{"compound": "Al2Co13Y3", "space_group": "Cmmm, no. 65", "system": "double counting: fixed, bands: r2scan, kelvin: 600", "method": "r2SCAN+DMFT at 600 K with a fixed double counting, paramagnetic", "paramagnetic DMFT band gap [eV]": 0.0, "largest dynamically screened local magnetic moment along a single axis in the paramagnetic phase (DMFT) [μB]": 0.69, "largest single-axis instantaneous local moment from dynamical mean-field theory [μB]": 1.52}
{"compound": "Ca2PdSi", "space_group": "Pmc2_1, no. 26", "system": "without spin polarization", "method": "r²SCAN", "volume per atom [Å³ per atom]": 23.6}
{"compound": "Cu3O5Ru", "space_group": "P2_1/c, no. 14", "method": "r²SCAN", "total magnetic moment per atom [μ_B/atom]": 0.00}
{"compound": "Ba4CaGe", "space_group": "P2_1/m, no. 11", "method": "r²SCAN", "total magnetic moment per atom [μ_B/atom]": 0.00}
{"compound": "Bi4NiScZn3", "space_group": "Pm, no. 6", "method": "r2SCAN+rVV10", "crystal density [g/cc]": 8.98, "energy above the convex hull of competing phases [meV per atom]": 73, "cohesive energy (E_coh) [eV atom⁻¹]": 2.92, "DOS(E_F) [per eV per atom]": 0.26}
{"compound": "Ca3Cu4Ti3", "space_group": "P6_3/m, no. 176", "method": "r²SCAN", "E_form [eV atom⁻¹]": 0.20}
{"compound": "Cl6Cs2CuIn", "space_group": "I4/mmm, no. 139", "method": "HSEsol", "E_form [eV atom⁻¹]": -1.54}
{"compound": "Ni11S24", "space_group": "P2/m, no. 10", "system": "double counting: fixed, kelvin: 600", "method": "PBEsol+DMFT at 600 K with a fixed double counting, paramagnetic", "paramagnetic DMFT band gap [eV]": 0.0, "ratio of the DMFT effective mass to the band mass": 1.70, "DMFT Sommerfeld coefficient C_el/T per formula unit [mJ/(mol K²)]": 102.5, "largest dynamically screened local magnetic moment along a single axis in the paramagnetic phase (DMFT) [μB]": 0.40, "largest single-axis instantaneous local moment from dynamical mean-field theory [μB]": 1.12}
{"compound": "Zr3PtB3", "space_group": "P2/m", "method": "r²SCAN", "volume per atom [Å³ per atom]": 13.6}
{"compound": "CoZn", "space_group": "Pnma, no. 62", "method": "GGA-PBEsol", "crystal density [g/cc]": 8.92, "energy above the convex hull of competing phases [meV per atom]": 91, "DOS(E_F) [per eV per atom]": 1.05}
{"compound": "MgO6Ti3", "space_group": "Ia-3, no. 206", "method": "r²SCAN", "crystal density [g/cc]": 4.18, "energy above the convex hull of competing phases [meV per atom]": 32, "cohesive energy (E_coh) [eV atom⁻¹]": 6.45, "DOS(E_F) [per eV per atom]": 0.58}
{"compound": "AgAs2Mn5", "space_group": "P4/nmm, no. 129", "method": "r2SCAN+rVV10", "E_form [eV atom⁻¹]": -0.25}
{"compound": "Ga3NO2", "space_group": "Pmma, no. 51", "method": "r²SCAN", "total magnetic moment per atom [μ_B/atom]": 0.00}
{"compound": "Ru3W", "space_group": "P-6m2, no. 187", "method": "r²SCAN", "G [GPa]": 144, "elastic modulus (E) [GPa]": 377}
{"compound": "B3Na", "space_group": "P4/mbm, no. 127", "method": "the learned potential PET-MAD, at its own relaxed structure and not DFT's", "MLIP-relaxed volume [Å³ per atom]": 9.71, "MLIP formation energy (MLIP-relaxed structures) [eV atom⁻¹]": -0.098, "MLIP energy above competing phases (MLIP-relaxed structures) [meV per atom]": -9}
{"compound": "Cr2O9S2", "space_group": "C2/c, no. 15", "method": "r2SCAN+U", "G [GPa]": 47, "elastic modulus (E) [GPa]": 117}
{"compound": "GeSr4Te2", "space_group": "I-42d, no. 122", "method": "r2SCAN+rVV10", "volume per atom [Å³ per atom]": 33.9}
{"compound": "Gd3O24Y13", "space_group": "P1, no. 1", "method": "r²SCAN", "B_0 [GPa]": 147}
{"compound": "CdAlGeAs3", "space_group": "Cc", "method": "r2SCAN+rVV10", "total magnetic moment per atom [μ_B/atom]": 0.00}
{"compound": "SrSc2TiS6", "space_group": "R-3", "method": "r²SCAN", "total magnetic moment per atom [μ_B/atom]": 0.00}
{"compound": "CuGeMn4(110) surface", "space_group": "P4/mmm, no. 123", "method": "r²SCAN", "work function Φ [eV]": 4.56}
{"compound": "CuNi2O5Pt", "space_group": "C2/m, no. 12", "method": "r2SCAN+U", "max. atomic moment [μB]": 1.66, "J_s [T]": 0.12, "magnitude of the spin polarization at the Fermi level [%]": 99, "FM stabilisation energy against the most favourable competing order [meV per magnetic atom]": -44}
{"compound": "CrO7SiTe", "space_group": "P1, no. 1", "method": "r2SCAN+rVV10", "volume per atom [Å³ per atom]": 12.1}
{"compound": "Bi3S5", "space_group": "P-1, no. 2", "method": "r2SCAN+rVV10", "E_form [eV atom⁻¹]": -0.41}